Computed values

DFT (r2SCAN) run on Fe2Ir2Rh2Pt3 in Cm (remark: not the ground state; doubtful: it includes the strain energy of another functional's geometry) finished: ΔE_mix vs. C2/m Fe2Ir4Pt3 and C2/m Fe2Rh4Pt3 = 0.021 meV per atom